Within DFT-r2SCAN, AlGa2Ni4Y (space group R-3m) is found to have a modulus of rigidity (G) of 58.7 GPa, a modulus of elasticity in tension of 153 GPa, a Poisson's ratio of 0.30, a crystallographic density Dx of 7.16 g/cm3, a bulk modulus B of 125 GPa and a universal anisotropy index A^U of 0.37.

Within DFT-r2SCAN, FePd2Se2 (space group Ibam) is found to have a modulus of rigidity (G) of 33.3 GPa, a modulus of elasticity in tension of 89.3 GPa, a Poisson's ratio of 0.34, a crystallographic density Dx of 8.49 g/cm3, a bulk modulus B of 91.7 GPa and a universal anisotropy index A^U of 0.25.